compound	symmetry	case	theory	defect formation energy [eV]
Mo5VGe2	P-4m2, no. 115	neutral oxygen at an interstitial site (O(i)), pure-element reservoirs, 32-atom supercell	DFT-PBEsol	0.80